Simulation summary

When hexagonal AuScSi (No. 187) is calculated with r2SCAN, the net moment is 0.00 μB/atom. When Ba2HfPoO6 (Fm-3m) is calculated with a calculation of effective masses (r2SCAN on HSE06's structure, without spin-orbit coupling), the mean hole mass in r2SCAN is 0.44 mₑ, the density-of-states mass of the electrons is 3.41 mₑ, the electron mass in the lightest direction is 1.04 mₑ, the electron mass in the heaviest direction is 1.04 mₑ, the electrons' distance to the next band at their edge is 0.26 eV and the density-of-states mass of the holes is 1.06 mₑ. We ran r2SCAN on hexagonal SnYb<sub>2</sub> (No. 194) and found that its density is 9.19 g/cm³, its energy above competing phases is -55 meV/atom, its cohesive energy is 3.17 eV/atom and its states at Fermi level is 0.73 per eV per atom. We ran r2SCAN on LiC2O2 (C2/m) and found that its net moment is 0.00 μB/atom. When tetragonal Zn<sub>2</sub>SbI (No. 115) is calculated with r2SCAN, the electronic permittivity by r2SCAN is 7.80. When tetragonal TiZnN<sub>2</sub> (No. 122) is calculated with DD-r2SCANH with spin-orbit coupling, the excess of the least direct gap over the band gap by DD-r2SCANH is 0.93 eV. When rhombohedral GaGe<sub>3</sub>Te (No. 166) is calculated with r2SCAN+D4, the density-of-states mass of the electrons is 0.27 mₑ, the electrons' least distance to the next band, among the states near their edge is 0.55 eV, the electron mass in the lightest direction is 0.08 mₑ, the electron mass in the heaviest direction is 32.83 mₑ, the electrons' distance to the next band at their edge is 0.55 eV and the density-of-states mass of the holes is 0.48 mₑ. When tetragonal VSmO<sub>4</sub> (No. 88) is calculated with PBEsol, of the electrons alone, at long wavelengths, the refractive index is 2.240 and the birefringence is 0.093.